Relaxed structures from a DFT study of Fe on Al's site at the perfect basal screw dislocation in AlN (P63mc)

They can include metastable forms and reference structures, such as a clean host or a free molecule. Learned potentials proposed many of the starting structures, and made any amorphous part.

The defect in the dipole's cell (Al287FeN288, net moment 5 μB), relaxed in r2SCAN:
576
Lattice="16.2484 -14.9327 1.5532 16.1962 14.9327 -1.5536 0 0 12.4276" pbc="T T T"
N 22.727 7.172 -0.66
Al 10.133 7.758 -0.593
Al 20.934 7.768 -0.483
N 20.938 9.666 -0.459
N 20.933 4.702 -0.38
Al 11.943 5.28 -0.385
N 11.93 7.175 -0.436
N 17.327 7.18 -0.37
Al 15.533 7.767 -0.36
N 15.535 9.661 -0.36
Al 11.936 10.238 -0.446
Al 17.328 10.254 -0.357
N 15.539 4.689 -0.282
Al 17.33 5.285 -0.296
N 17.325 12.149 -0.287
Al 15.532 12.738 -0.261
N 11.927 2.19 -0.163
Al 20.912 2.803 -0.238
N 17.319 2.199 -0.124
Al 15.53 2.791 -0.134
N 15.557 -0.296 0.118
Al 17.342 0.301 0.093
N 20.951 -0.306 0.177
Al 11.958 0.288 0.158
N 3.774 2.2 0.184
Al 29.062 2.792 0.182
N 17.351 -2.784 0.29
Al 15.558 -2.194 0.265
Al 22.717 0.313 0.271
N 25.409 2.183 0.329
N 11.963 -2.798 0.357
Al 20.958 -2.205 0.385
N 10.2 -0.309 0.351
Al 10.176 -2.194 0.501
Al 7.442 2.788 0.52
N 10.163 -5.271 0.622
Al 22.758 -4.681 0.634
N 22.746 -2.786 0.613
N 7.44 4.684 0.584
Al 25.449 5.272 0.6
N 26.388 -5.279 0.94
Al 6.535 -4.673 0.929
N 9.215 7.169 0.944
Al 23.644 7.765 0.868
N 6.523 -2.774 0.959
Al 23.67 2.788 1.018
N 23.662 4.683 0.963
Al 9.225 5.27 0.955
Al 26.403 -2.203 1.066
N 20.023 7.184 1.087
Al 12.837 7.763 1.125
N 12.841 9.655 1.115
Al 20.026 10.252 1.112
N 28.19 -2.803 1.204
Al 4.732 -2.2 1.171
N 26.433 -0.317 1.229
N 9.178 2.186 1.236
N 12.848 4.686 1.195
Al 20.023 5.291 1.173
N 14.632 7.176 1.194
Al 18.228 7.77 1.175
N 18.231 9.665 1.187
Al 14.633 10.248 1.195
Al 6.481 0.324 1.304
N 18.232 4.696 1.264
Al 14.639 5.28 1.256
N 14.634 12.143 1.277
Al 18.227 12.738 1.274
N 4.72 -0.303 1.373
N 31.78 -0.297 1.44
Al 28.187 0.288 1.407
N 14.627 2.195 1.437
N 20 2.198 1.359
Al 12.839 2.792 1.376
Al 18.218 2.797 1.404
Al 1.121 0.3 1.462
N 14.654 -12.738 1.671
Al 18.242 -12.136 1.699
N 12.873 -0.303 1.727
N 18.25 -0.296 1.671
Al 14.651 0.295 1.653
Al 20.033 0.307 1.681
N 28.153 2.19 1.722
N 18.257 -10.237 1.841
N 14.659 -2.789 1.835
Al 18.254 -2.195 1.834
Al 4.682 2.806 1.78
N 12.873 -10.246 1.915
Al 14.665 -9.652 1.852
Al 20.048 -9.642 1.929
N 14.658 -7.756 1.915
Al 18.254 -7.163 1.932
N 18.257 -5.268 1.921
Al 14.659 -4.684 1.916
N 20.044 -2.785 1.939
Al 12.867 -2.199 1.882
Al 9.222 0.272 1.897
N 6.436 2.176 1.939
Al 26.377 2.796 1.89
N 20.049 -7.749 2.019
Al 12.863 -7.168 1.986
N 12.866 -5.276 1.998
Al 20.053 -4.682 1.997
N 23.729 -0.301 1.976
N 9.238 -2.779 2.1
N 26.378 4.683 2.108
Al 6.505 5.27 2.126
N 9.241 -7.761 2.167
Al 23.67 -7.173 2.24
N 23.678 -5.271 2.211
Al 9.248 -4.679 2.191
Al 23.68 -2.194 2.176
N 22.728 7.172 2.446
N 7.455 -5.265 2.457
Al 25.472 -4.685 2.477
Al 7.455 -2.189 2.501
Al 22.728 5.272 2.527
Al 10.132 7.761 2.513
N 25.462 -2.785 2.573
N 10.156 4.682 2.555
Al 20.933 7.768 2.623
N 20.938 9.666 2.647
N 3.822 -2.784 2.725
N 7.502 -0.295 2.71
N 22.66 2.176 2.705
N 20.931 4.705 2.727
Al 11.943 5.281 2.722
N 11.929 7.176 2.671
N 17.327 7.18 2.737
Al 15.532 7.767 2.746
N 15.534 9.662 2.747
Al 11.934 10.241 2.661
Al 17.328 10.254 2.75
Al 29.09 -2.2 2.786
Al 25.445 0.27 2.781
Al 10.152 2.796 2.778
N 15.538 4.689 2.825
Al 17.329 5.285 2.81
N 17.325 12.15 2.82
Al 15.532 12.738 2.846
N 29.098 -0.304 2.944
N 11.927 2.19 2.944
Al 20.906 2.807 2.871
N 2.026 -0.296 2.99
Al 3.807 0.309 2.976
Al 30.876 0.295 3.012
N 17.317 2.198 2.981
Al 15.528 2.791 2.973
N 17.343 -12.735 3.228
Al 15.555 -12.142 3.242
N 15.557 -0.296 3.224
Al 17.342 0.3 3.197
N 20.942 -0.303 3.286
Al 11.958 0.288 3.265
N 3.774 2.2 3.291
Al 29.062 2.792 3.289
N 15.564 -10.244 3.39
Al 17.355 -9.648 3.402
N 17.351 -2.784 3.396
Al 15.558 -2.195 3.372
Al 22.703 0.325 3.368
N 25.402 2.186 3.43
N 20.957 -10.229 3.483
Al 11.969 -9.651 3.495
N 11.955 -7.755 3.547
N 17.353 -7.753 3.477
Al 15.558 -7.166 3.469
N 15.56 -5.271 3.47
Al 17.354 -4.68 3.466
N 11.963 -2.798 3.463
Al 20.955 -2.201 3.493
N 10.199 -0.309 3.458
Al 20.959 -7.167 3.59
N 20.964 -5.269 3.568
Al 11.96 -4.69 3.559
Al 10.176 -2.194 3.608
Al 7.442 2.789 3.627
Al 10.158 -7.169 3.705
N 10.163 -5.271 3.729
Al 22.758 -4.675 3.738
N 22.744 -2.777 3.715
N 7.44 4.684 3.69
Al 25.448 5.275 3.707
N 22.753 -7.763 3.768
N 26.386 -5.274 4.046
Al 6.535 -4.672 4.035
Al 23.643 7.766 3.974
N 6.523 -2.774 4.066
Al 23.664 2.794 4.124
N 23.662 4.689 4.069
Al 9.225 5.271 4.062
N 9.215 7.171 4.051
Al 26.398 -2.196 4.171
N 20.022 7.186 4.193
Al 12.836 7.764 4.232
N 12.839 9.657 4.221
Al 20.026 10.253 4.218
N 28.184 -2.8 4.311
Al 4.732 -2.2 4.278
N 26.42 -0.31 4.328
N 9.178 2.186 4.343
N 12.847 4.687 4.302
Al 20.021 5.293 4.28
N 14.631 7.176 4.301
Al 18.227 7.771 4.282
N 18.231 9.666 4.294
Al 14.632 10.249 4.302
Al 6.481 0.324 4.411
N 18.23 4.697 4.371
Al 14.638 5.281 4.363
N 14.631 12.145 4.383
Al 18.227 12.739 4.381
N 4.72 -0.302 4.48
N 31.78 -0.297 4.547
Al 28.179 0.289 4.511
N 14.625 2.195 4.543
N 19.994 2.202 4.467
Al 12.838 2.792 4.483
Al 18.214 2.799 4.511
Al 1.12 0.3 4.569
N 14.654 -12.738 4.779
Al 18.242 -12.136 4.806
N 12.872 -0.303 4.834
N 18.245 -0.295 4.777
Al 14.65 0.295 4.759
Al 20.025 0.311 4.786
N 28.149 2.191 4.828
N 18.257 -10.237 4.948
N 14.659 -2.789 4.941
Al 18.252 -2.195 4.941
Al 4.682 2.806 4.887
N 12.874 -10.245 5.022
Al 14.665 -9.652 4.959
Al 20.048 -9.642 5.036
N 14.658 -7.756 5.022
Al 18.254 -7.163 5.039
N 18.256 -5.268 5.028
Al 14.659 -4.684 5.022
N 20.042 -2.785 5.045
Al 12.867 -2.199 4.989
Al 9.222 0.272 5.004
N 6.436 2.176 5.046
Al 26.374 2.797 4.993
N 20.048 -7.749 5.126
Al 12.863 -7.168 5.093
N 12.866 -5.276 5.105
Al 20.052 -4.681 5.104
N 23.721 -0.293 5.066
N 9.238 -2.778 5.207
N 26.378 4.685 5.213
Al 6.505 5.27 5.233
N 9.241 -7.758 5.274
Al 23.669 -7.17 5.347
N 23.676 -5.267 5.317
Al 9.249 -4.678 5.298
Al 23.675 -2.188 5.279
N 7.455 -5.264 5.563
Al 25.47 -4.679 5.583
Al 7.455 -2.189 5.608
Al 22.727 5.28 5.631
N 22.726 7.177 5.551
Al 10.131 7.763 5.62
N 25.458 -2.779 5.679
N 10.156 4.682 5.662
Al 20.932 7.77 5.73
N 3.821 -2.784 5.832
N 7.502 -0.295 5.817
N 22.656 2.183 5.804
N 20.93 4.709 5.833
Al 11.943 5.282 5.829
N 11.928 7.177 5.778
N 17.327 7.181 5.844
N 20.937 9.667 5.754
Al 11.932 10.243 5.767
Al 29.087 -2.199 5.892
Al 25.437 0.274 5.886
Al 10.152 2.796 5.885
N 15.537 4.689 5.932
Al 17.328 5.286 5.917
Al 15.532 7.768 5.853
N 15.534 9.662 5.853
Al 17.328 10.254 5.856
N 17.325 12.15 5.926
N 29.092 -0.302 6.05
Al 20.902 2.812 5.976
Al 15.532 12.739 5.952
N 2.026 -0.295 6.096
Al 3.808 0.309 6.083
Al 30.872 0.295 6.118
N 11.927 2.19 6.051
N 17.314 2.199 6.088
Al 15.527 2.792 6.08
N 17.343 -12.735 6.336
Al 15.555 -12.142 6.349
N 15.554 -0.297 6.33
Al 17.336 0.301 6.302
N 20.937 -0.301 6.387
Al 11.958 0.288 6.372
N 3.774 2.2 6.398
Al 29.06 2.792 6.395
N 15.564 -10.244 6.497
Al 17.355 -9.648 6.509
N 17.349 -2.785 6.502
Al 15.557 -2.195 6.478
Al 22.691 0.338 6.46
N 25.398 2.191 6.534
N 20.957 -10.228 6.59
Al 11.969 -9.65 6.601
N 17.353 -7.753 6.583
Al 15.558 -7.166 6.576
N 15.56 -5.271 6.577
Al 17.354 -4.68 6.573
N 11.963 -2.798 6.571
Al 20.951 -2.199 6.599
N 10.2 -0.309 6.565
N 11.955 -7.754 6.653
Al 20.959 -7.167 6.696
N 20.964 -5.27 6.674
Al 11.961 -4.69 6.666
Al 10.177 -2.195 6.715
Al 7.442 2.789 6.733
Al 10.159 -7.167 6.811
N 10.163 -5.269 6.835
Al 22.756 -4.674 6.845
N 22.742 -2.773 6.821
N 7.44 4.684 6.797
Al 25.45 5.28 6.811
N 22.753 -7.763 6.874
Al 6.535 -4.673 7.142
Al 23.643 7.764 7.082
N 26.384 -5.271 7.152
N 6.523 -2.774 7.173
Al 23.663 2.812 7.216
N 23.664 4.702 7.168
Al 9.225 5.271 7.168
N 9.214 7.171 7.157
Al 26.393 -2.192 7.278
N 20.022 7.189 7.3
Al 12.837 7.764 7.338
N 12.84 9.657 7.326
Al 20.026 10.252 7.326
N 28.181 -2.797 7.418
Al 4.732 -2.2 7.385
N 26.414 -0.305 7.437
N 12.847 4.687 7.409
Al 20.02 5.296 7.386
N 14.632 7.176 7.407
Al 18.227 7.772 7.389
N 18.23 9.666 7.401
Al 14.633 10.249 7.408
Al 6.481 0.324 7.518
N 9.178 2.186 7.45
N 18.229 4.698 7.477
Al 14.639 5.28 7.47
N 14.633 12.145 7.489
Al 18.227 12.739 7.488
N 4.72 -0.303 7.587
Al 28.178 0.29 7.619
N 19.992 2.202 7.571
Al 12.838 2.792 7.59
Al 18.212 2.799 7.617
N 31.78 -0.296 7.652
Al 1.12 0.3 7.675
N 14.626 2.195 7.651
N 14.651 -12.737 7.885
Al 18.242 -12.135 7.913
N 12.873 -0.303 7.942
N 18.237 -0.296 7.879
Al 14.651 0.295 7.867
Al 20.016 0.311 7.884
N 28.147 2.192 7.935
N 14.659 -2.788 8.049
Al 18.251 -2.195 8.047
Al 4.682 2.806 7.993
N 12.873 -10.245 8.129
N 18.257 -10.237 8.055
Al 14.664 -9.652 8.066
Al 20.048 -9.641 8.143
N 14.657 -7.756 8.129
Al 18.253 -7.164 8.146
N 18.255 -5.27 8.135
Al 14.659 -4.684 8.13
N 20.04 -2.792 8.148
Al 12.867 -2.199 8.096
N 23.729 -0.287 8.139
Al 9.222 0.272 8.111
Al 26.372 2.798 8.098
N 20.048 -7.748 8.233
Al 12.863 -7.168 8.2
N 12.866 -5.276 8.212
Al 20.051 -4.686 8.209
N 6.436 2.176 8.153
N 9.238 -2.779 8.314
N 26.376 4.685 8.32
Al 6.505 5.27 8.34
N 9.243 -7.755 8.38
N 23.676 -5.266 8.423
Al 9.248 -4.679 8.405
Al 23.668 -2.19 8.39
Al 23.669 -7.169 8.453
N 7.454 -5.265 8.671
Al 25.469 -4.678 8.69
Al 7.455 -2.189 8.715
Al 22.727 5.269 8.74
N 22.727 7.171 8.661
Al 10.133 7.76 8.725
N 25.454 -2.775 8.787
N 10.156 4.682 8.768
Al 20.933 7.767 8.838
N 3.821 -2.784 8.939
N 7.502 -0.295 8.924
N 22.671 2.242 8.871
N 20.926 4.712 8.94
Al 11.943 5.281 8.935
N 11.929 7.176 8.884
N 20.938 9.666 8.861
Al 11.935 10.241 8.874
Al 29.089 -2.198 8.998
Al 25.446 0.284 9.008
Al 10.152 2.796 8.992
N 15.538 4.689 9.039
Al 17.329 5.286 9.025
N 17.327 7.181 8.951
Al 15.532 7.767 8.96
N 15.534 9.662 8.96
Al 17.328 10.254 8.964
N 17.325 12.15 9.033
Al 20.902 2.814 9.076
Al 15.532 12.738 9.059
N 2.026 -0.295 9.203
N 29.097 -0.302 9.153
Al 3.807 0.309 9.19
Al 30.875 0.295 9.224
N 11.927 2.19 9.158
N 17.318 2.198 9.197
Al 15.529 2.791 9.188
N 17.342 -12.734 9.442
N 15.557 -0.296 9.439
Al 17.342 0.3 9.412
Al 15.554 -12.141 9.455
N 20.891 -0.322 9.477
Al 11.958 0.288 9.479
N 3.774 2.2 9.504
Al 29.06 2.793 9.502
N 15.564 -10.244 9.604
Al 17.355 -9.648 9.616
N 17.351 -2.783 9.61
Al 15.558 -2.194 9.586
Fe 22.715 0.337 9.642
N 25.404 2.188 9.646
N 20.957 -10.228 9.696
Al 11.968 -9.65 9.709
N 17.353 -7.753 9.691
Al 15.558 -7.166 9.683
N 15.56 -5.271 9.684
Al 17.354 -4.68 9.68
N 11.963 -2.798 9.678
Al 20.949 -2.21 9.704
N 10.2 -0.309 9.672
N 11.954 -7.755 9.761
Al 20.959 -7.167 9.804
N 20.964 -5.268 9.782
Al 11.96 -4.69 9.773
Al 10.177 -2.195 9.822
Al 7.442 2.789 9.84
Al 10.158 -7.167 9.919
N 10.163 -5.27 9.943
N 22.744 -2.773 9.933
N 7.44 4.684 9.904
Al 25.449 5.275 9.921
N 22.753 -7.762 9.981
Al 22.757 -4.676 9.953
Al 6.535 -4.673 10.249
Al 23.643 7.764 10.189
N 26.387 -5.275 10.255
N 6.523 -2.774 10.28
Al 23.668 2.793 10.33
N 23.663 4.689 10.285
Al 9.225 5.271 10.275
N 9.215 7.17 10.264
Al 26.4 -2.195 10.387
N 20.023 7.187 10.409
Al 12.837 7.763 10.445
N 12.841 9.655 10.434
Al 20.027 10.252 10.433
N 28.187 -2.799 10.523
Al 4.732 -2.2 10.492
N 26.43 -0.309 10.54
N 12.848 4.686 10.516
Al 20.022 5.294 10.496
N 14.632 7.176 10.514
Al 18.228 7.771 10.497
N 18.231 9.666 10.508
Al 14.633 10.248 10.515
Al 6.481 0.324 10.625
N 9.178 2.186 10.557
N 18.232 4.696 10.586
Al 14.639 5.28 10.577
N 14.634 12.144 10.597
Al 18.227 12.738 10.595
N 4.72 -0.302 10.694
Al 28.187 0.289 10.724
N 20.003 2.199 10.678
Al 12.839 2.791 10.697
Al 18.219 2.797 10.725
N 31.78 -0.296 10.759
Al 1.121 0.3 10.782
N 14.627 2.195 10.758
N 14.652 -12.737 10.992
Al 18.242 -12.136 11.019
N 12.873 -0.303 11.048
N 18.246 -0.295 10.995
Al 14.652 0.295 10.974
Al 20.03 0.309 11.004
N 28.152 2.191 11.042
Al 4.682 2.806 11.1
N 12.872 -10.245 11.235
N 18.257 -10.237 11.162
Al 14.664 -9.652 11.173
Al 20.048 -9.642 11.25
N 14.658 -7.756 11.236
N 18.256 -5.269 11.242
Al 14.659 -4.684 11.237
N 14.659 -2.788 11.156
Al 12.867 -2.199 11.203
Al 18.253 -2.194 11.156
Al 9.222 0.272 11.218
Al 26.375 2.794 11.212
N 20.048 -7.749 11.339
Al 12.863 -7.168 11.307
Al 18.253 -7.164 11.253
N 12.866 -5.276 11.319
Al 20.052 -4.684 11.319
N 20.043 -2.788 11.261
N 6.436 2.176 11.26
N 9.238 -2.779 11.421
N 23.784 -0.336 11.358
N 26.377 4.682 11.428
Al 6.505 5.27 11.447
N 9.242 -7.759 11.488
N 23.678 -5.269 11.53
Al 9.248 -4.679 11.512
Al 23.692 -2.211 11.509
Al 23.67 -7.172 11.56
N 7.454 -5.266 11.778
Al 25.477 -4.69 11.798
Al 7.455 -2.189 11.822
Al 22.729 5.273 11.849
N 25.474 -2.797 11.895
N 10.156 4.682 11.875
N 3.822 -2.784 12.046
N 7.502 -0.295 12.031
N 22.669 2.165 12.02
Al 29.09 -2.2 12.106
Al 25.466 0.264 12.118
Al 10.152 2.796 12.098
N 2.026 -0.296 12.31
N 29.098 -0.304 12.263
Al 3.807 0.309 12.297
Al 30.876 0.295 12.332
N 17.343 -12.735 12.549
Al 15.555 -12.141 12.562
N 15.564 -10.244 12.71
Al 17.355 -9.648 12.723
N 20.957 -10.229 12.803
Al 11.968 -9.651 12.816
N 17.353 -7.753 12.798
Al 15.558 -7.166 12.79
N 15.56 -5.271 12.791
Al 17.354 -4.679 12.787
N 11.954 -7.755 12.867
Al 20.959 -7.168 12.911
N 20.964 -5.271 12.89
Al 11.96 -4.69 12.88
Al 10.158 -7.169 13.026
N 22.753 -7.763 13.088
